Calculated properties

With r2SCAN, we obtain for MoVS<sub>2</sub>Se<sub>2</sub> (space group P3m1) a density of states within about 0.2 eV of the Fermi level of 0.135 states/eV per atom, a spin polarisation near the Fermi level of -63.04 % and a largest spin moment on one atom of 1.042 μB.
With r2SCAN, we obtain for Zn4SSe2Te (space group Pmm2) (+3.6% shear strain between [100] and [010]) a lowest optical phonon at the zone centre (negative if imaginary) of 52.98 cm⁻¹.
With AM05, we obtain for BaVF<sub>6</sub> (space group R-3m) a volume of 14 Å³/atom.
With PET-MAD-S 1.6 (machine-learned potential), we obtain for CsNaGe<sub>2</sub>F<sub>6</sub> (space group Pm) a formation energy of -2.6 eV/atom.